compound; symmetry; case; theory; remark; result; experiment
NaFeS3; R-3; -; WC; -; minimum optical phonon frequency ω_min at the Γ point (imaginary modes negative) 63.12 cm-1; -
Bi1 In2 Sb1 Te6; Pm; -; r²SCAN+D3(BJ); -; "a 7.434 angstrom; lattice parameter b 4.300 angstrom; lattice parameter c 10.53 angstrom; density 6.740 g cm⁻³; nearest-neighbor distance averaged over all atoms 2.964 angstrom; lattice parameter β (conventional cell) 103.8 deg"; -
I1 La1 Na2 O6; R-3; -; DD-PBE0; -; calculated E_g (direct) 6.009 eV; -
Ca2 Mg1 S3; Immm; -; LDA; -; formation energy -2.08 eV/atom; -
Cs2 F1 I3 V1; Immm; -; r²SCAN; without LO-TO splitting; highest optical phonon frequency at Γ 253 cm-1; -
CuAu-type CuInSe2; -; -; WC; -; calculated band gap E_g 0.00 eV; CuInSe2 (chalcopyrite, I-42d): band gap 1.02 eV (300 K)
Pt1 S3 Se1 V1; P3m1; -; r²SCAN+D3(BJ); -; "elastic stiffness coefficient c13 21.72 GPa; elastic stiffness coefficient c33 29.79 GPa; elastic stiffness coefficient c44 16.63 GPa; maximum atom-resolved spin moment 1.272 μ_B; Poisson's ratio (Voigt–Reuss–Hill average) 0.313"; -
C1 Ge6 Si1; P3m1; -1.5% biaxial strain parallel to (0001); GFN1-xTB (tight binding); -; average volume per atom 20.8 Å³/atom; -